Calculated properties

When Mo3Al8 (C2/m) is calculated with r²SCAN+SOC (remark: The undoped crystal's own electrons and holes change the coefficient by 10 μV/K or more up to 10²⁰ per cm³ at 300 K, up to 10²¹ at 600 K and up to 10²¹ at 900 K, and the second set's often at heavier doping and lower temperature too. Those values, of which some even have their sign reversed, hang on the overlap, and on giving electrons and holes the same relaxation time. HSE06 gives these bands a gap of 0.18 eV), the undoped Seebeck coefficient (300 K) is -23 μV/K, the undoped Seebeck coefficient (600 K) is -44 μV/K and the undoped Seebeck coefficient (900 K) is -58 μV/K.
When CB electrons in LiRb2PO4 (Cmc21) is calculated with HSE06+SOC, the Seebeck coefficient at 300 K (doping 1e+18 per cm³) is -394 μV/K, the Seebeck coefficient at 300 K (doping 1e+19 per cm³) is -204 μV/K and the Seebeck coefficient at 300 K (doping 1e+20 per cm³) is -64 μV/K.
When barium strontium zinc nitride (BaSrZnN2) (I4mm) is calculated with DFT (r2SCAN), the strongest Raman line is 649 cm-1, the strongest Raman line percent of area is 36, the strongest Raman line efficiency is 1900 ×10⁻⁹ per cm per sr, the total Raman efficiency is 5300 ×10⁻⁹ per cm per sr and the mean electronic permittivity is 6.06.
When Mg2Ge2As3P (C2) (T/K = 600) is calculated with DFT (r2SCAN), the median free path (heat carriers) is 79 nm, the median speed (heat carriers) is 2.6 km/s and the median lifetime (heat carriers) is 27 ps.
We ran DFT (r2SCAN) on scandium dihydrogen phosphate (Sc(H2PO4)3) (R3c) and found that its highest polar longitudinal frequency is 3508 cm-1.
We ran HSE06+SOC on SrMgGe (Pnma) and found that its undoped Seebeck coefficient (300 K) is -237 μV/K, its undoped Seebeck coefficient (600 K) is -130 μV/K and its undoped Seebeck coefficient (900 K) is -79 μV/K.
We ran HSE06+SOC on CB electrons in antiperovskite InY3C and found that its highest power factor over relaxation time (300 K) is 3.5 ×10¹⁰ W/(m K² s), its highest power factor over relaxation time (600 K) is 12 ×10¹⁰ W/(m K² s) and its highest power factor over relaxation time (900 K) is 24 ×10¹⁰ W/(m K² s).
When 2H-copper indium oxide (P63/mmc) is calculated with hybrid DFT (HSE06), the electronic permittivity is 4.35, the refractive index is 2.09, the birefringence is 0.173, the reflectance below the gap is 0.124 and the electronic polarisability is 6.89 Å³ per formula unit.